First-principles data

When Hg on the Hf site (Hg_Hf) in baddeleyite-type HfO₂ (charge -3, spin 1/2, about C1 symmetry, nucleus: O with 3 Hf at 2.07 to 2.16 Å, 2.64 Å from the atom with the most spin) is calculated with HSE06 hybrid DFT (remark: this charge is never the stable one), the isotropic ¹⁷O hyperfine coupling a is -47.2 MHz, the axial ¹⁷O hyperfine coupling b (A∥ = a + 2b) is -4.83 MHz, the quadrupole coupling eQVzz/h of ¹⁷O is 0.63 MHz, the field-gradient asymmetry η is 0.83, the net spin on the atom (in its Voronoi cell) is 0.051 electrons and the net s spin on the atom (in its PAW sphere) is 0.005 electrons.
We ran HSE06 hybrid DFT on the complex formed by Zn on the Al site and a Cu interstitial defect (Zn_Al–Cuᵢ) in corundum (Al₂O₃) (charge +1, spin 1/2, about C1 symmetry, nucleus: O with 4 Al at 1.91 to 2.10 Å and 1 Cu at 1.97 Å, 1.97 Å from the atom with the most spin) and found that its isotropic ¹⁷O hyperfine coupling a is -30.3 MHz, its axial ¹⁷O hyperfine coupling b (A∥ = a + 2b) is -13.0 MHz, its quadrupole coupling eQVzz/h of ¹⁷O is 2.03 MHz, its field-gradient asymmetry η is 0.61, its net spin on the atom (in its Voronoi cell) is 0.067 electrons and its net s spin on the atom (in its PAW sphere) is 0.004 electrons.
We ran HSE06 hybrid DFT on the complex formed by Y on the Zr site and a H interstitial defect (Y_Zr–Hᵢ) in monoclinic ZrO₂ (P2₁/c) (charge +1, spin 1/2, about C1 symmetry, nucleus: O with 3 Zr at 2.14 to 2.17 Å and 1 O at 2.31 Å, 2.31 Å from the atom with the most spin) (remark: a lower, rearranged state exists) and found that its isotropic ¹⁷O hyperfine coupling a is -58.1 MHz, its axial ¹⁷O hyperfine coupling b (A∥ = a + 2b) is -69.1 MHz, its quadrupole coupling eQVzz/h of ¹⁷O is -7.17 MHz, its field-gradient asymmetry η is 0.20, its net spin on the atom (in its Voronoi cell) is 0.434 electrons and its net s spin on the atom (in its PAW sphere) is 0.010 electrons.